DFT results

Q: What does r²SCAN-D4//ωB97X-D3(BJ) give for the GeCl3 + I⁺ + 2e⁻ channel in the electron ionization of gas-phase GeCl3I (remark: not checked against measurements)?
A: The 0 K thermochemical limit for the reaction is 12.81 eV.

Task: estimate the ωB97M-V//ωB97X-D3(BJ) result for the gas-phase ion-pair dissociation e⁻ + MoOBr4 → MoBr4⁺ + O⁻ + e⁻ (remark: not checked against measurements).
Answer: 0 K thermochemical limit for the reaction 11.40 eV

Task: estimate the CCSD(T)//ωB97X-D3(BJ) result for the gas-phase ion-pair dissociation e⁻ + AuCl3 → AuCl2⁺ + Cl⁻ + e⁻ (remark: not checked against measurements; a ground state's spin is unsure).
Answer: 0 K thermochemical limit for the reaction 8.63 eV

Task: estimate the PBE0-D3(BJ)//ωB97X-D3(BJ) result for the gas-phase EI fragmentation pathway RuF(CO)2 + e⁻ → [RuF(CO)]⁺ + CO + 2e⁻ (remark: not checked against measurements; a ground state's spin is unsure).
Answer: 0 K thermochemical limit for the reaction 11.15 eV

Q: What does r²SCAN-D4//ωB97X-D3(BJ) give for the gas-phase dissociative electron attachment e⁻ + AlCl(NMe2)2 → AlCl(NMe2)⁻ + NMe2 (remark: not checked against measurements)?
A: The 0 K thermochemical limit for the reaction is 2.01 eV.

Q: What does r²SCAN-D4//ωB97X-D3(BJ) give for the gas-phase dissociative ionization e⁻ + VCl3(NMe2) → VCl2(NMe2) + Cl⁺ + 2 e⁻ (remark: not checked against measurements)?
A: The 0 K thermochemical limit for the reaction is 16.84 eV.

Task: estimate the r²SCAN-D4//ωB97X-D3(BJ) result for the gas-phase dissociative electron attachment e⁻ + SeMeCl → SeCl⁻ + CH3 (remark: not checked against measurements).
Answer: 0 K thermochemical limit for the reaction 0.08 eV

Q: What does r²SCAN-D4//ωB97X-D3(BJ) give for the gas-phase dissociative ionization e⁻ + ZrCl(NMe2) → Zr(NMe2)⁺ (rearranged) + Cl + 2 e⁻ (remark: not checked against measurements; a ground state's spin is unsure)?
A: The 0 K thermochemical limit for the reaction is 10.99 eV.

Task: estimate the CCSD(T)//ωB97X-D3(BJ) result for the SiH3⁺ + SiCl3 + 2e⁻ fragmentation channel of gas-phase Si(SiH3)Cl3 under electron impact (remark: not checked against measurements).
Answer: 0 K thermochemical limit for the reaction 11.42 eV

Q: What does B2GP-PLYP-D3(BJ)//ωB97X-D3(BJ) give for the gas-phase EI fragmentation pathway W(CO)5(NH3) + e⁻ → [W(CO)4(NH3)]⁺ + CO + 2e⁻ (remark: not checked against measurements)?
A: The 0 K thermochemical limit for the reaction is 9.40 eV.

Q: What does ωB97M-V//ωB97X-D3(BJ) give for the gas-phase dissociative ionization e⁻ + IrCp(C2Me2)(CO) → IrCp(C2Me2)⁺ + CO + 2 e⁻ (C2Me2: 2-butyne) (remark: not checked against measurements)?
A: The 0 K thermochemical limit for the reaction is 8.17 eV.

Task: estimate the r²SCAN-D4//ωB97X-D3(BJ) result for Br⁻ production by DEA to gas-phase SBr2 with SBr as the neutral fragment (remark: not checked against measurements).
Answer: 0 K thermochemical limit for the reaction -1.23 eV